DFT results

formula	space group	functional	remark	photon energy hν at the 1 per micron onset of direct absorption [eV]	calculated blueshift of the absorption onset from the bandgap [eV]	photon energy hν at the 10 per micron onset of direct absorption [eV]	coefficient of direct absorption for 589 nm light [per μm]	ideal solar cell efficiency for a 0.5 μm thick absorber with direct absorption only [%]
MoY2Ba3O9	P-3m1	r2SCAN shifted to the HSE06 gap	-	3.43	0.27	3.87	0.00	1.4
Na2S2O6·2H2O	Pnma	r2SCAN shifted to the HSE06 gap	-	7.35	0.01	7.41	0.00	0.0
Sr2Cu(PO4)2	C2/m	r2SCAN shifted to the HSE06 gap	-	4.26	0.06	4.26	0.00	0.0
K2ZrAs2O8	P-3	r2SCAN shifted to the HSE06 gap	-	6.25	0.05	6.67	0.00	0.0
RuCa2Li3O6	C2/m	r2SCAN shifted to the HSE06 gap	-	3.11	0.07	3.29	0.00	2.6
HfCoCa2O6	P2_1/c	r2SCAN+U shifted to the HSE06 gap	-	2.88	0.07	3.03	0.00	6.2
MnGeI4	C2/m	r2SCAN+U+rVV10 shifted to the HSE06 gap	-	3.04	0.09	3.38	0.00	4.1
RbTaV2O8	Pnma	r2SCAN shifted to the HSE06 gap	-	4.45	0.13	4.55	0.00	0.0
MgAg3Na3Br8	R-3m	r2SCAN+rVV10 shifted to the HSE06 gap	-	4.61	0.80	5.37	0.00	0.0
BaAsF5	Pbcm	r2SCAN shifted to the HSE06 gap	-	6.92	0.18	7.05	0.00	0.0
Ho5FrS8	C2/m	r2SCAN+rVV10 shifted to the HSE06 gap	4f levels left out	3.47	0.48	3.83	0.00	1.8
Ba4OBr6	P63mc	r2SCAN+rVV10 shifted to the HSE06 gap	-	5.86	0.15	6.22	0.00	0.0
SrTlSeI	R3m	r2SCAN+rVV10 shifted to the HSE06 gap	-	3.36	0.24	3.77	0.00	2.1
Y3CoO6	Cmc21	r2SCAN+U shifted to the HSE06 gap	-	3.39	0.09	4.02	0.00	1.7
RbTl2Ni2F7	I4/mmm	r2SCAN+U shifted to the HSE06 gap	-	4.95	0.00	5.13	0.00	0.0
UO8P2	C2/m	r2SCAN+rVV10 shifted to the HSE06 gap	-	3.08	0.04	3.36	0.00	2.8
C17H17ClN2O	P-1	r2SCAN+rVV10 shifted to the HSE06 gap	-	3.72	0.06	3.75	0.00	0.5
antimony pentafluoride	C2/c	r2SCAN+rVV10 shifted to the HSE06 gap	-	6.80	0.47	7.17	0.00	0.0
La2SiO4CN2	P-1	r2SCAN shifted to the HSE06 gap	-	5.22	0.02	5.43	0.00	0.0
UTlNa2Cl6	R3	r2SCAN+U shifted to the HSE06 gap	-	3.24	0.11	3.59	0.00	2.5
BiAgNa2Br6	R3	r2SCAN+rVV10 shifted to the HSE06 gap	-	3.77	0.50	3.79	0.00	0.3
V2MgO2F6	C2	r2SCAN+U shifted to the HSE06 gap	-	3.21	0.02	3.73	0.00	2.7
PbK2TeO6	R3	r2SCAN shifted to the HSE06 gap	-	3.80	0.69	4.11	0.00	1.1
YLaO2Br2	P4mm	r2SCAN+rVV10 shifted to the HSE06 gap	-	5.74	0.39	6.36	0.00	0.0
ZrBa2S4	P2_1/m	r2SCAN+rVV10 shifted to the HSE06 gap	-	3.54	0.24	4.00	0.00	1.0
C6H18N2O6P2	P2_1/c	r2SCAN+rVV10 shifted to the HSE06 gap	-	7.79	0.34	8.21	0.00	0.0
C16H40Br6Mg4O5	I-4	r2SCAN+rVV10 shifted to the HSE06 gap	-	6.52	0.04	7.24	0.00	0.0
C6H14N8O2	C2/c	r2SCAN+rVV10 shifted to the HSE06 gap	-	6.60	0.09	6.69	0.00	0.0
MnGdRbS3	Cmcm	r2SCAN+rVV10 shifted to the HSE06 gap	-	3.31	0.25	3.75	0.00	2.2
C11H15N5O2	P-1	r2SCAN+rVV10 shifted to the HSE06 gap	-	4.42	0.02	4.42	0.00	0.0
TiNp3K2O12	R-3m	r2SCAN shifted to the HSE06 gap	-	4.03	0.66	4.20	0.00	0.3
YLiI4	C2/m	r2SCAN+rVV10 shifted to the HSE06 gap	-	3.93	0.89	4.18	0.00	1.4